diffusion of the Sc vacancy along the Σ11 (113)[1-10] symmetric tilt grain boundary in L12 Al3Sc | DFT-r2SCAN (remark: not checked against measurements) | defect segregation energy, E_seg, from the Al3Sc bulk to the boundary (negative for attraction): -0.63 eV
gaseous AlH3(PMe3), name: trihydrido(trimethylphosphine)aluminium | B2GP-PLYP-D3(BJ)//ωB97X-D3(BJ) (remark: not checked against measurements; the ion is at best metastable) | vertical detachment energy of the anion (weakly bound fragments): 1.16 eV
beta-Si3N4 [P63/m], interstitial Ir, net spin 1 μB at charge -2 and 0 μB at charge -3, in a metastable form at charge -2 | r2SCAN + one-dimensional multiphonon theory with HSE06 coupling (remark: one charge is never the lowest (negative U); the carrier changes its orbital on the way; the repulsion is overstated; depends on where the coupling is taken; such values missed their lab check badly, and real capture can be far faster) | direct NMP electron capture cross section, 300 K, charge state -2: 4.4e-22 cm²
intermediate in the aqueous cleavage of the Si-O bond of Si(OH)F2-OSiH3 (a cluster model of SiO2) by OH⁻ with N(CH3)4⁺, 3 further explicit waters, etchant at 1 mol/L, its parts already together, associative path; at this point: adduct | B3LYP-D4/C-PCM | length of the Si–O bond to the leaving group: 1.664 Å
zinc-blende boron phosphide [F-43m, #216], F on the P site, charge +1, 1 unpaired electron, F relaxed off the site, no free-carrier scattering, 1e20 defects/cm³ | PBEsol (partly with r2SCAN force constants) + T-matrix and Boltzmann transport (remark: the same calculation in r2SCAN missed its lab check on dopants that give free carriers; leaves out scattering by the defect's spin or reorientation; from a small supercell, whose images affect the defect strongly) | lattice thermal conductivity at 300 K with defect scattering from the mass difference only: 424 W/m-K | phonon thermal conductivity at 300 K with defect-induced force-constant changes but no mass difference: 123 W/m-K
0°-aligned MoS2/MoS2 bilayer with both layers on AbA sites, under a vertical pressure of 2 GPa, sites lettered from the bottom, anions in capitals | r2SCAN+rVV10 (remark: not checked against measurements) | generalised stacking-fault enthalpy measured from the AbA BcB registry: 130.88 meV per unit cell | distance from the top atomic plane of the lower layer to the bottom atomic plane of the upper layer: 3.463 Å
bare (111) face of copper, 1-hexyne adsorbed, 0.88 nm² cell, gas at 10 Pa | transition-state theory on r2SCAN+rVV10 | log10(equilibrium coverage) of the molecularly adsorbed species at 250 °C, as a fraction of sites and with reactions neglected: 0.0
Si vacancy on Ni/Si-terminated δ-Ni2Si(001), ideal cut, lowest-energy termination | r2SCAN + transition-state theory with r2SCAN vibrations (remark: this method missed its lab check on pure metals' adatoms; its lowest form is Si vacancy plus Ni vacancy plus Ni adatom; a lower form of the defect may exist; may not be converged with the cell's size; this ideal face wouldn't be stable in equilibrium) | log10 of the single-defect diffusivity in the [010] direction in cm² s⁻¹ at 300 °C: -9.5
gaseous Co(acac), name: (acetylacetonato)cobalt | r2SCAN-D4//ωB97X-D3(BJ) (remark: not checked against measurements; not a one-electron transition, so may not be a spectrum's first strong band) | VDE of the anion: 0.99 eV
cubic C (carbon) [Fd-3m, #227], in biaxial tension in (111), equal strains in the plane, free along its normal | DFT-r2SCAN | mean in-plane Cauchy stress at a biaxial strain of 0.8%: 9.92 GPa | mean in-plane Cauchy stress at a biaxial strain of 2%: 23.5 GPa | mean in-plane Cauchy stress at a biaxial strain of 4%: 42.8 GPa | mean in-plane Cauchy stress at a biaxial strain of 6%: 58.3 GPa | mean in-plane Cauchy stress at a biaxial strain of 8%: 70.7 GPa | mean in-plane Cauchy stress at a biaxial strain of 10%: 80.2 GPa
otherwise H-terminated Si(001)-(2×1), reaction Cl* + H* → HCl(g) (recombinative desorption) at neighbouring atoms of two dimers in one row (Si-Cl and Sn-H), 2.36 nm² cell | r2SCAN+rVV10 (remark: the saddle may be that of another motion) | d(Cl–H) at the TS (bond formed): 1.29 Å | TS bond length of the Sn–H bond that is cleaved: 5.14 Å | TS bond length of the Si–Cl bond that is cleaved: 2.76 Å | lower bound on the magnitude of the imaginary frequency at the transition state: 137 1/cm
reaction NiCp(NO)* → Ni(cyclo[CCHCHCHCH])(NO)* + H* on Ni/Si-terminated NiSi(111) | harmonic transition-state theory on rev-vdW-DF2 (remark: this method missed its lab check on barriers) | lg(k_fwd/s⁻¹) at 200 °C: -2.9 | lg(k_fwd/s⁻¹) at 300 °C: -0.2 | lg(k_fwd/s⁻¹) at 400 °C: 1.8 | log10 of the backward rate constant in site⁻¹ s⁻¹ at 300 °C and unit coverages: -1.4 | log₁₀ of the surface reaction probability per collision from the gas phase at 300 °C: 0.0
CCHCHCHC(C)CHC on O-precovered Ru(0001) (3.9 O/nm²), 1.02 nm² cell | rev-vdW-DF2 (remark: this method missed its lab check on clean surfaces) | ΔEf [CH4(g)/H2(g) reference]: 8.25 eV | coverage-induced change in adsorption energy from the clean surface (positive if weaker): 0.90 eV
the gas-phase dissociation GaMe2(NH3)⁺ → GaMe2⁺ + NH3 | ωB97M-V//ωB97X-D3(BJ) (remark: not checked against measurements) | ΔE_diss(0 K): 1.54 eV
amorphous SiO2 surface with an OH density of 4.1 nm⁻², inhibitor layer of (dimethylamino)dimethyl(3,3,3-trifluoropropyl)silane (bound by SiMe2(C2H4CF3)(NMe2) + H* → SiC5H10F3* + C2H7N), 1.45 nm² cell | ωB97M-V//r2SCAN+rVV10 (remark: r2SCAN+rVV10 missed its lab check on layers' densities and losses; one patch of a glass that a learned potential made; the slab has a lower form) | saturation uptake per unit area, until sites run out or further molecules gain over 0.5 eV less than the first: 2.1 molecules per nm²
the reaction Al(CH3)3F* + MoO2F* → Al(CH3)2F* + MoO2(CH3)F* on Mo(110) | harmonic transition-state theory on RPBE//rev-vdW-DF2 (remark: a pose with a barely broken bond is lower; close to its periodic image, so may depend on the cell's size; only an estimate, as no saddle converged) | log10 of the backward rate constant in site⁻¹ s⁻¹ at 300 °C and unit coverages: 5.9
ferroelectric Pca2_1 Hf0.5Zr0.5O2(001) film sandwiched between Ti-terminated TiN(111) electrodes under short-circuit conditions, 8 cation planes thick, ordered alloy, at +2% biaxial strain, rock-salt TiN strained to fit the film, abrupt single-domain model, polarization counted from cubic fluorite, planes counted from the interface that the polarization points away from | r2SCAN+rVV10 (remark: not checked against measurements) | layer-resolved density of states at EF for cation layer 7: 0.15 per eV per cation | layer-resolved density of states at EF for cation layer 8: 0.31 per eV per cation
H interstitial in amorphous InGaZnO4, 168-atom sample no. 4 | HSE06 (relaxed in HSE06) + transition-state theory with r2SCAN prefactors (remark: a learned potential made the glass; the activation energy is too high, to judge by measurements; the highest saddle's energy is only estimated) | log₁₀(D / cm² s⁻¹) in charge state +1 at 100 °C: -19.9 | log₁₀(D / cm² s⁻¹) in charge state +1 at 200 °C: -15.8 | log₁₀(D / cm² s⁻¹) in charge state +1 at 300 °C: -13.0 | log₁₀(D / cm² s⁻¹) in charge state +1 at 400 °C: -11.1
Si(100)-(2×1), with one Cl on each dimer atom, etch step (*Si)2GeCl2 + Cl2(g) → (*Si)GeCl3 + *SiCl (Cl2 breaking the Ge-Si back bond; once the site has reacted with 1 Cl2; Ge in place of the reacting Si atom), 1.18 nm² cell | r2SCAN+rVV10 (remark: this method missed its lab check on barriers; a lower path may exist; includes the strain of a crowded layer) | E(TS) − E(adsorbed state): 0.56 eV | ETS relative to the separated reactants: 0.37 eV | energy barrier for the back reaction: 2.76 eV | max_(i<j) (Ej − Ei) along the reaction path: 0.56 eV
amorphous In-Ga-Zn-O (In:Ga:Zn = 3:1:2), In atom (bonded to 6 O at 2.07 to 2.24 Å), defect-free, quenched sample 3 | r2SCAN with semicore states (remark: such values missed their lab check, which had only other elements; a learned potential made the glass) | C_Q(¹¹⁵In): -176 MHz
AlN (wurtzite, overall cation-site occupancy: Mg 12.5%, Zr 12.5%, dopants in full columns along c), stress-free, Al36Mg6Zr6N48 cell | DFT (LDA) (remark: the same calculation in r2SCAN+rVV10 missed its lab check) | high-frequency relative permittivity ε∞ perpendicular to c: 5.04 | ε∞,∥: 5.27
Ge (germanium), substitutional Fe, net spin 5 μB at charge -1 and 4 μB at charge -2 | DFT-r2SCAN (remark: one charge would lose its carrier to a band; such energies were too low in their lab check) | vertical emission energy for radiative capture of a hole by the defect in charge state -2: 0.45 eV
M-phase (P21/c) HfO2 (111) film with 5 layers of metal ions and vacuum on both sides, in-plane lattice relaxed, with areas as cut, bare | r2SCAN+rVV10 (remark: not checked against measurements) | ⟨M–O⟩ bond length of 2-coordinated surface O atoms: 1.98 Å | mean Bader charge qB of μ_2-O at the surface: -1.26 e | ⟨M–O⟩ bond length of 3-coordinated surface O atoms: 2.13 Å | mean Bader charge qB of μ_3-O at the surface: -1.33 e | ⟨M–O⟩ bond length of 4-coordinated surface O atoms: 2.19 Å | mean Bader charge qB of μ_4-O at the surface: -1.34 e
gaseous HOCO, name: hydroxyformyl radical | ωB97M-V//ωB97X-D3(BJ) (remark: not checked against measurements) | vertical ionisation energy (VIE): 10.11 eV | vertical electron affinity: 0.90 eV | VDE of the anion: 2.10 eV
(001)Si/HfSiO4 structure, O atom (bonded to 2 Si at 1.64 Å with an angle of 143°; 4.1 Å from the defect's centre; 0.1 Å into the Si from the interface) at a Si dangling bond (backed by three Si) (charge -1; 0.2 Å into the Si from the interface) in a stack | r2SCAN ΔSCF on HSE06 geometries (remark: atoms' shifts narrowly missed their lab check; one small model of the interface) | O 1s binding energy shift with respect to the same atom without the defect: -0.35 eV
amorphous oxide of In and Zn in the atomic ratio 1:5, O atom (neighbours In at 2.18 Å (which has 6 O), Zn at 2.18 Å (4 O), Zn at 2.20 Å (5 O), In at 2.31 Å (5 O), In at 2.34 Å (6 O); H at 2.30 Å; 2.3 Å from the defect) at interstitial H (charge 0; as H on metal; nearest metals Zn at 1.7 Å, Zn at 2.2 Å, Zn at 2.6 Å, In at 2.6 Å and Zn at 2.6 Å) | DFT-r2SCAN (remark: a learned potential made the glass; this form is never the stable one in HSE06) | isotropic ¹⁷O hyperfine constant a_iso: -48.9 MHz | principal ¹⁷O hyperfine coupling constant of smallest magnitude: -26.7 MHz | ¹⁷O hyperfine principal value (intermediate in magnitude): -26.8 MHz | ¹⁷O hyperfine tensor eigenvalue of greatest magnitude: -93.2 MHz
AlMe3 adsorbed on Si0.5Ge0.5(100)-(2×1), with one H on each dimer atom, coverage 0.82 per nm², intact | r2SCAN+rVV10 (remark: not checked against measurements; one random arrangement of the alloy; counts from the monomer, though the vapour can be largely dimers; at best metastable, as a reacted form is lower in r2SCAN+rVV10) | adsorption energy E_ads (negative = exothermic): -0.55 eV
amorphous In-Ga-Zn oxide (In:Ga:Zn = 1:1:2), Zn atom (bonded to 4 O at 1.96 to 2.03 Å), defect-free, quenched sample 5 | HSE06 on r2SCAN geometries (remark: such values missed their lab check; a learned potential made the glass) | ⁶⁷Zn C_Q: 18.4 MHz
a single Cu adatom on W(110) with Sn in a quarter of its top layer | transition-state theory on r2SCAN+rVV10 (remark: not checked against measurements; the added element's arrangement is assumed) | rate constant k_hop(25 °C) per path, easiest direction: 0.077 s⁻¹ | rate constant k_hop(100 °C) per path, easiest direction: 43 s⁻¹ | rate constant k_hop(250 °C) per path, easiest direction: 59000 s⁻¹ | rate constant k_hop(400 °C) per path, easiest direction: 3.2e+06 s⁻¹
gaseous MgMe(OH), name: hydroxo(methyl)magnesium | binary-encounter-Bethe (BEB) theory on Hartree-Fock orbitals with an ωB97M-V threshold (remark: not checked against measurements) | peak total electron-impact ionisation cross-section: 7.64 Å² | electron kinetic energy at the ionisation cross-section peak (E_peak): 71 eV
free-standing (101) slab of tetragonal (P42/nmc) Hf0.5Zr0.5O2 with 6 cation layers, indexed on a 3.6 × 3.6 × 5.2 Å cell, Hf and Zr in alternate planes, bare, doped with 1 La for Hf and 1 interstitial H per 45 Å² cell, dopants in the second cation layer | r2SCAN+rVV10 (remark: this method missed its lab check; the doped film is only metastable; the doped film is only metastable with the dopants in the middle) | segregation energy E_seg relative to the centre of the film (negative if favourable): -0.360 eV per La
wurtzite AlN [P63mc], W on Al's site, charge +3, no free-carrier scattering, 1e20 defects/cm³, averaged over directions | PBEsol (partly with r2SCAN force constants) + T-matrix and Boltzmann transport (remark: the same calculation in r2SCAN missed its lab check on dopants that give free carriers; the defect's scattering is probably a little low) | κ_lat(200 K): 99.7 W/m-K | κ_lat(400 K): 68.3 W/m-K | κ_lat(600 K): 53.3 W/m-K